Computed values

| Crystal | Space group | System | Functional | Remark | Result |
|---|---|---|---|---|---|
| GaAs | - | S–H defect pair (S_As–H_i), charge 0, atom: S with 3 Ga at 2.39 Å, part of the defect | HSE06 ΔSCF on r2SCAN geometries | such values missed their lab check, which had only other elements; one k-point can split like atoms by about 0.3 eV | S 2p core-level shift with respect to S_As in the +1 charge state -0.73 eV |
| amorphous Al2O3 on monolayer MoS2 | - | S atom (bonded to 1 O at 1.51 Å and 3 Mo at 2.36 to 2.40 Å; 1.5 Å from the defect's centre; 1.4 Å into the monolayer MoS2 from the interface) at an O dangling bond (backed by two Al) (charge +1; 0.1 Å into the amorphous Al2O3 from the interface) in a stack | r2SCAN ΔSCF on HSE06+D3(BJ) geometries | atoms' shifts narrowly missed their lab check; one small model of the interface; includes a wider rearrangement of the stack; atoms move off their sites; the defect has rebonded away from its first site | S 2p core-level shift vs. the average line in pristine monolayer MoS2 2.80 eV |
| 2H-MoS2 | P63/mmc | Se on S's site next to a vacancy of S, 2H polytype, at the measured lattice, charge 0, atom: S with 3 Mo at 2.36 to 2.37 Å, 3.2 Å from the defect | HSE06 ΔSCF on r2SCAN geometries | such values missed their lab check, which had only other elements | E_B(S 2p) − E_B(S 2p, perfect crystal) -0.06 eV |